(100) N3Sc2Y surface (Pmmn), 4.9 Å film
functional: HSE06
calculated lowest direct bandgap: 0.294 eV